TiO<sub>2</sub> (titania) in P4<sub>2</sub>/mnm, rutile-type, [100] uniaxial tension, all other stress components relaxed
functional: DFT (r2SCAN)
remark: past the first instability in r2SCAN
length of the most stretched Ti–O bond at 17.5% tensile strain: 2.157 Å
length of the most stretched Ti–O bond at 20% tensile strain: 2.196 Å
length of the most stretched Ti–O bond at 22.5% tensile strain: 2.236 Å
length of the most stretched Ti–O bond at 25% tensile strain: 2.281 Å
length of the most stretched Ti–O bond at 27.5% tensile strain: 2.325 Å
length of the most stretched Ti–O bond at 30% tensile strain: 2.372 Å